Calculated properties

With r2SCAN, we obtain for Sr$_2$Rh$_{12}$Si$_7$ (P-6) a width of the hyperbolic region of 0.00 eV and a mean interband ε″ (800–2500 nm) of 43. With r2SCAN, we obtain for Y2MnAl3 (R-3m) a width of the hyperbolic region of 0.00 eV and a mean interband ε″ (800–2500 nm) of 35. Calculations on ordered LiAg$_2$In$_{0.5}$Ga$_{0.5}$ (P4/mmm) with r2SCAN yield a width of the hyperbolic region of 0.00 eV and a mean interband ε″ (800–2500 nm) of 19. Calculations on La$_2$AuAl$_7$ (P4mm) with r2SCAN yield a width of the hyperbolic region of 0.00 eV and a mean interband ε″ (800–2500 nm) of 50. With r2SCAN, we obtain for La$_2$RhCu$_2$ (C2/m) a width of the hyperbolic region of 0.00 eV and a mean interband ε″ (800–2500 nm) of 36. Calculations on La4SiSbSe2 (P2/m) with r2SCAN+rVV10 yield a width of the hyperbolic region of 0.00 eV and a mean interband ε″ (800–2500 nm) of 4.2. Calculations on Au$_8$Sn$_3$ (C2/m) with r2SCAN yield a width of the hyperbolic region of 0.00 eV and a mean interband ε″ (800–2500 nm) of 55. Calculations on Y$_3$Pd$_4$Ge$_4$ (Immm) with r2SCAN yield a width of the hyperbolic region of 0.00 eV and a mean interband ε″ (800–2500 nm) of 31. Calculations on MgPtZn$_2$ (Pmmn) with r2SCAN yield a width of the hyperbolic region of 0.00 eV and a mean interband ε″ (800–2500 nm) of 36. With r2SCAN, we obtain for La$_2$Au$_4$ZnSn (P-3m1) a width of the hyperbolic region of 0.00 eV and a mean interband ε″ (800–2500 nm) of 32. Calculations on Fe$_3$Co$_3$Ge$_2$ (Pmmm) with r2SCAN yield a width of the hyperbolic region of 0.00 eV and a mean interband ε″ (800–2500 nm) of 36. With r2SCAN, we obtain for Sc$_2$IrPd (P4/mmm) a width of the hyperbolic region of 0.00 eV and a mean interband ε″ (800–2500 nm) of 29. With r2SCAN, we obtain for LaNi$_2$Zn$_2$ (I4/mmm) a width of the hyperbolic region of 0.00 eV and a mean interband ε″ (800–2500 nm) of 39. With r2SCAN, we obtain for CaPd$_5$P$_2$ (Immm) a width of the hyperbolic region of 0.00 eV and a mean interband ε″ (800–2500 nm) of 31. With r2SCAN, we obtain for Y2Pt4Ga3Sn (P-4m2) a width of the hyperbolic region of 0.00 eV and a mean interband ε″ (800–2500 nm) of 40. With r2SCAN, we obtain for Mg3PdPt2Ga3 (P-62m) a width of the hyperbolic region of 0.00 eV and a mean interband ε″ (800–2500 nm) of 46.